Computed values

We ran HSE12 on Ag2RhSr4 (C2/m) and found that its theoretical band gap is 0.00 eV.
When Al2IrLa (Cmcm) is calculated with PBEsol, the theoretical band gap is 0.00 eV.
When the (11-20) facet of ZnAuTi4C2 (P-6m2) (6.1 Å slab) is calculated with r2SCAN, the theoretical band gap is 0.00 eV.
When the (110) surface of Ru4FeGa5 (P4/mmm) (8.4 Å film) is calculated with HSE03, the theoretical band gap is 0.00 eV.
We ran PBEsol on the (10-10) facet of GaMnTiC (P63mc) (5.1 Å slab) and found that its theoretical band gap is 0.00 eV.
When the (11-20) facet of BaLi4As2 (R-3m) (11.1 Å slab) is calculated with HSE06, the theoretical band gap is 1.46 eV.
We ran HSEsol on Ba2Sr3Pd (Immm) and found that its theoretical band gap is 0.00 eV.
When a film with its surfaces parallel to the (001) planes of In8Mg (about 10 Å thick, with cadmium in place of the outermost indium) is calculated with PBEsol, the theoretical band gap is 0.00 eV.
We ran HSE06 on the (010) facet of OsCs2O2F4 (C2/m) (6.3 Å slab) and found that its theoretical band gap is 3.20 eV.
When the (001) surface of Ta4Nb (I4/m) (11.5 Å film) is calculated with HISS, the theoretical band gap is 0.00 eV.
We ran HISS on a film with its surfaces parallel to the (10-11) planes of RhRu (film thickness ca. 9 Å, Miller–Bravais indices {20-21} in the hexagonal parent, Pt substitution at the outermost Rh positions) and found that its theoretical band gap is 0.00 eV.
When the (001) surface of Tl2CdGeSe4 (I-42m) (16.7 Å film) is calculated with HSE06, the theoretical band gap is 0.25 eV. In the lab, bulk Tl2CdGeSe4 (tetragonal, I-42m) shows a band gap of 1.71 eV.